Calculated properties

indium gallium zinc oxide [R3m, #160], Sb_Zn, ordered structure, charge state +2, 1 unpaired electron, free-carrier scattering neglected, defect concentration 1 × 10²⁰ cm⁻³, 300 K, RTA
functional: PBEsol (partly with r²SCAN force constants) + T-matrix and Boltzmann transport
remark: the same calculation in r2SCAN missed its lab check on dopants that give free carriers; the defect's scattering is probably a little low; leaves out scattering by the defect's spin or reorientation; the real, disordered material conducts heat much less well
phonon frequency f_50 at 50% of the accumulated κ_ph: 1.3 THz
phonon MFP Λ at κ_cum/κ_L = 50%: 200 nm

Ni(cyclo[C(CHCH₃)CHCHCHCH])* on Al-terminated NiAl(100)
functional: rev-vdW-DF2
remark: this method missed its lab check
formation energy w.r.t. Ni(s) + CH₄(g) + H₂(g): 4.77 eV